Calculated properties

formula  symmetry  system  method  remark  isotropic hyperfine coupling constant of ¹⁷⁷Hf [MHz]  ¹⁷⁷Hf anisotropic hyperfine parameter b (A∥ = a + 2b) [MHz]
HfO2  Pca21  Sr on Hf's site next to interstitial H, charge 0, spin 1/2, about C1 symmetry, nucleus: Hf with 7 O at 2.02 to 2.24 Å, 3.1 Å from the atom with the most spin  HSE06  this charge is never the stable one; the electron may be partly the host's own; the isotropic part lacks core polarization  -6.37  -0.26
ordered Hf₀.₅Zr₀.₅O₂  Pc  complex formed by silicon substituting for hafnium and silicon substituting for hafnium, polar orthorhombic phase, Hf and Zr in alternate (001) planes, charge -1, spin 1/2, about C1 symmetry, nucleus: Hf with 7 O at 2.01 to 2.27 Å, 3.42 Å from the atom with the most spin  HSE06  hardly checked against measurements for such a metal; this charge is never the stable one; the isotropic part lacks core polarization  -9.58  2.21